monoclinic Rb3LaPu2S6 [C2/m] by r2SCAN+rVV10 shifted to the HSE06 gap -> principal refractive index at 589 nm (axis nearly normal to the ab plane) 2.05, principal refractive index at 589 nm (5° from a) 2.27, refractive index at 589 nm for light polarized along b 2.29
monoclinic K3CePu2S6 [C2/m] by r2SCAN+rVV10 shifted to the HSE06 gap -> principal refractive index at 589 nm (axis nearly normal to the ab plane) 2.02, principal refractive index at 589 nm (4° from a) 2.25, refractive index at 589 nm for light polarized along b 2.28
CsDy(C2O4)(SO4)·H2O [P21/c] by r2SCAN+rVV10 shifted to the HSE06 gap -> refractive index at 589 nm at 34° to the c axis 1.58, refractive index at 589 nm for light polarized along b 1.62, principal refractive index at 589 nm (51° from a) 1.69
rhombohedral Sr6ScGa(BO3)6 [R-3] by r2SCAN shifted to the HSE06 gap -> real part of the refractive index at 589 nm with the electric field perpendicular to c 1.73, refractive index for 589 nm light polarised parallel to the c-axis 1.74
KNa2AuO2 [Pnnm] by r2SCAN shifted to the HSE06 gap -> n_a(589 nm) 1.94, refractive index at 589 nm for light polarized along b 1.97, refractive index for 589 nm light polarised parallel to the c-axis 1.87
hexagonal CdThMo3O12 [P63/m] by r2SCAN shifted to the HSE06 gap -> real part of the refractive index at 589 nm with the electric field perpendicular to c 2.04, refractive index for 589 nm light polarised parallel to the c-axis 2.07
orthorhombic zinc orthostannate [Cmmm] by r2SCAN shifted to the HSE06 gap -> n_a(589 nm) 2.03, refractive index at 589 nm for light polarized along b 2.05, refractive index for 589 nm light polarised parallel to the c-axis 2.04 [measured: Zn2SnO4 (Fd-3m): refractive index 2]
orthorhombic BiBO by r2SCAN shifted to the HSE06 gap -> n_a(589 nm) 2.03, refractive index at 589 nm for light polarized along b 2.03, refractive index for 589 nm light polarised parallel to the c-axis 2.05 [measured: BiB3O6 (C2): refractive index 1.919 (single crystal, greatest principal value)]